r2SCAN+rVV10 run on adsorbate-free Co(0001), Si atom (bonded to 2 N and 2 C) of intact adsorbed SiMe2(NMe2)2, adsorbed at a surface density of 1.19 × 10¹⁴ per cm² finished: bond length Si-N = 1.79 Å, shortest bond length Si-C = 1.85 Å, longest bond length Si-C = 1.88 Å, height above the adsorbate-free surface's top heavy atom = 3.3 Å
r2SCAN+rVV10//rev-vdW-DF2 run on reaction TiCpCl3* + H* → TiCpCl2* + HCl* on Al-terminated Al3Ti(110) (remark: this method puts whole depositions too far uphill; may include the slab's own magnetism) finished: reaction energy (each species adsorbed separately) = 0.54 eV
B3LYP-D4/C-PCM run on aqueous SiF2-NH in the ring SiF2NH(SiH2NH)2, bond at the dash intact, prior to any attack finished: Si-N distance (bond to the leaving group) = 1.686 Å
r2SCAN+rVV10//rev-vdW-DF2 run on reaction Rh(C2H4)2(acac)(g) + 43/4 O2(g) → Rh(s) + 7 CO2(g) + 2 CO(g) + 15/2 H2O(g), acac: acetylacetonate (remark: this method missed its lab check, putting depositions too far uphill) finished: electronic reaction energy = -42.14 eV, reaction free energy with each gas at 1 bar (200 °C) = -45.15 eV, reaction free energy with each gas at 1 bar (300 °C) = -45.80 eV, reaction free energy with each gas at 1 bar (400 °C) = -46.44 eV
transition-state theory with Eckart tunneling on ωB97M-V//ωB97X-D3(BJ) run on gas-phase ligand-exchange reaction CuI + SiH2Cl2 → CuCl + SiH2ClI (remark: not checked against measurements) finished: log10 of the reaction probability per collision (100 °C, high-pressure limit) = -8.3, log10 of the reaction probability per collision (200 °C, high-pressure limit) = -7.2, log10 of the reaction probability per collision (300 °C, high-pressure limit) = -6.7, log10 of the reaction probability per collision (400 °C, high-pressure limit) = -6.3
ωB97M-V/SMD//B3LYP-D4 run on the aqueous cleavage of the Si-Si bond of SiH2(OH)-SiF3 (a cluster model of silicon) by F⁻, 3 further explicit waters, etchant at 1 mol/L, associative path (remark: this method missed its lab check) finished: electronic energy of the fourth transition state relative to the separated reactants (Si-O forms and H transfer) = -62.6 kJ/mol, electronic energy of the product complex relative to the separated reactants = -144.4 kJ/mol
PBEsol on r2SCAN geometries run on TiB2 (#191), cobalt diffusion via vacancies, substituting for Ti, as a complex with a vacant Ti site (remark: not checked against measurements; may not be converged with the cell's size) finished: solute-vacancy binding energy (positive if they attract) = 0.21 eV
r2SCAN run on hcp Ru (11-21)[1-100] symmetric tilt grain boundary containing Ni, on an Ru site in the boundary plane, one solute per 0.84 nm² (remark: this method missed its lab check) finished: segregation energy from a substitutional site in bulk Ru (negative if bound) = -0.34 eV
HSE06 on r2SCAN geometries run on Si3Ge in the P-4m2 structure with 2.08% substitution of Si by Sb (7.5×10²⁰ cm⁻³), ordered alloy, periodic array of neutral dopants, site beside 2 Si and 2 Ge, at the undoped r2SCAN lattice, site symmetry mm2, no spin-orbit coupling (remark: not checked against measurements) finished: calculated band gap of the undoped host = 0.908 eV
HSE06 run on a-HfO2/a-Al2O3 interface with a nearby oxygen vacancy, d = 0.5 Å from interface 2 into a-HfO2, first shell 1 Al / 3 Hf (remark: one site in one model; a metastable level; this method missed its lab check) finished: transition level above valence band of amorphous HfO2 (+1/0) = 3.37 eV, transition level below conduction band of amorphous HfO2 (+1/0) = 2.19 eV, transition level above valence band of amorphous Al2O3 (+1/0) = 3.12 eV, transition level below conduction band of amorphous Al2O3 (+1/0) = 2.31 eV, transition level above valence band of amorphous HfO2 (0/-1) = 4.82 eV, transition level below conduction band of amorphous HfO2 (0/-1) = 0.73 eV
a collision-limit estimate on ωB97M(2)//PBE0-D3(BJ) run on gas-phase reaction CoEt(CO)4 → CoEt(CO)3 + CO (remark: not checked against measurements) finished: log10 of an upper bound on the high-pressure rate constant in s⁻¹ (200 °C) = 6.0, log10 of an upper bound on the high-pressure rate constant in s⁻¹ (300 °C) = 8.0, log10 of an upper bound on the high-pressure rate constant in s⁻¹ (400 °C) = 9.4
rev-vdW-DF2 run on lone Pb atom on a substrate-free pristine 1H-NbS2 single layer, in its adsorbed configuration finished: Bader charge of Pb = 0.99 e, Hirshfeld moment of Pb = 0.00 μB, net spin moment = 0 μB, shortest Pb-S distance = 2.70 Å, shortest Pb-Nb distance = 3.39 Å
harmonic transition-state theory on r2SCAN+rVV10//rev-vdW-DF2 run on the reaction CH3N(C)CH2C(CH)O* → CH3N(C)CH2CO* + CH* on Ni(111) (remark: the same calculation in rev-vdW-DF2 missed its lab check on barriers) finished: log10 of the forward rate constant in s⁻¹ (200 °C) = 5.3, log10 of the forward rate constant in s⁻¹ (300 °C) = 6.8, log10 of the forward rate constant in s⁻¹ (400 °C) = 7.8, log10 of the backward rate constant in s⁻¹ (300 °C, per site at unit coverages) = 7.6
LAK on r2SCAN geometries run on a-InGaZnO4, O atom (bonded to 1 In and 2 Ga; 3.26 Å from the defect) at an O vacancy holding one H (charge +1; as H on metal; the missing O was bonded to 2 In and 2 Zn; nearest metals Zn at 1.9 Å, In at 2.0 Å, In at 2.4 Å, Zn at 2.5 Å and Zn at 3.8 Å) (remark: such values missed their lab check; a learned potential made the glass) finished: quadrupole coupling C_Q of ¹⁷O = 4.48 MHz
ωB97M-V/C-PCM//B3LYP-D4 run on reaction Si(OH)3-SiH3 + HF2⁻ (Si-Si cleavage, aqueous, Si cluster model), extra explicit waters: 3, etchant: 1 M, mechanism: associative (remark: this method missed its lab check) finished: Gibbs energy barrier at 25 °C (largest rise from the reactants or any minimum reached first) = 48.9 kJ/mol, log10 of the Eyring rate per bond in s⁻¹ (25 °C, 1 mol/L of etchant) = 4.2
RPBE on r2SCAN geometries run on CoSi2 (#225), Al(Co) (remark: not checked against measurements) finished: solution energy (against bulk Al and bulk Co) = 2.24 eV
ωB97M-V//PBE0-D3(BJ) run on gas-phase reaction ReO3I → ReO3 + I finished: bond dissociation enthalpy at 298 K = 256.0 kJ/mol, Gibbs energy of reaction at 298 K and 1 bar = 215 kJ/mol, Gibbs energy of reaction at 500 K and 1 bar = 187 kJ/mol, Gibbs energy of reaction at 700 K and 1 bar = 159 kJ/mol
r2SCAN+rVV10 run on amorphous SiO2 of low density, reaction Si-O + H2O → Si-OH + H-O of one molecule with one Si-O bond, at one 1.61 Å bond picked as typical, with the attacked Si bonded to 4 O, and the leaving O to 2 Si at an angle of 146° to the bond, in the product (remark: the glass is a bond-switching model) finished: Bader charge of the attacked Si = 3.25 e, Bader charge of the leaving O = -1.49 e, Bader charge of the molecule's O = -1.45 e, Bader charge of the transferred H = 0.68 e
scalar-relativistic r2SCAN run on isolated Ca⁰–Ca⁰ atom pair, energies in the center-of-mass system, classical scattering by the repulsive branch of the lowest state identified (remark: not checked against measurements) finished: momentum-transfer cross section (at 100 eV) = 3.65 Å², momentum-transfer cross section (at 300 eV) = 2.01 Å², momentum-transfer cross section (at 1000 eV) = 0.960 Å², momentum-transfer cross section (at 3000 eV) = 0.427 Å²
ωB97M(2)//PBE0-D3(BJ) run on gas-phase reaction TiCp2(NMe2)2 → TiCp2H(NMe2) + MeN=CH2 (remark: not checked against measurements) finished: activation enthalpy at 298 K (one step) = 200.0 kJ/mol
optB86b-vdW run on a bilayer of α-In2Se3 (fourfold side up) on α-In2Se3 (fourfold side down) in AbBcA BaCcB stacking, sites lettered from the bottom, anions in capitals (remark: not checked against measurements; a layer's own planes slip at some shifts, so it may keep its form only by symmetry) finished: electrostatic potential step (vacuum above minus below) = 30.5 mV, interlayer shear mode of rigid layers = 12.9 cm-1, interlayer breathing mode of rigid layers = 21.8 cm-1, mean electrostatic potential at the upper layer's atoms minus the lower's = 30.8 mV
scalar-relativistic r2SCAN run on an isolated pair of neutral Rh and Ir atoms, lowest electronic state found, the interaction energy over the bare nuclei's repulsion (remark: not checked against measurements) finished: screening function (0.4 Å apart) = 0.0626, screening function (0.45 Å apart) = 0.0488, screening function (0.5 Å apart) = 0.0384, screening function (0.6 Å apart) = 0.0250, screening function (0.7 Å apart) = 0.0167, screening function (0.8 Å apart) = 0.0111
r2SCAN+rVV10 run on N-covered Cu(111) at a coverage of 13.7 N atoms/nm², starting from the clean surface, removal of one surface atom as Cu(g), 0.66 nm² surface cell (remark: not checked against measurements; a rebuilt layer, which a real surface needn't reach; an upper bound) finished: removal energy (at the easiest site found, with any ligands taken from the surface) = 4.18 eV
r2SCAN+rVV10 run on amorphous HfO2 with 6.7×10¹⁴ OH/cm², reaction Ru(tmm)(CO)3 → Ru(tmm)(CO)2* + CO (Ru(tmm)(CO)3 = tricarbonyl(trimethylenemethane)ruthenium) at a full inhibitor layer of trimethoxy(propyl)silane (bound by Si(nPr)(OMe)3 + H* → SiC5H13O2* + CH4O; 2.5 per nm²), less one molecule per cell,, 1.19 nm² supercell (remark: one patch of a glass that a learned potential made) finished: reacting Ru-O distance at the transition state = 2.60 Å, reacting Ru-C distance at the transition state = 3.45 Å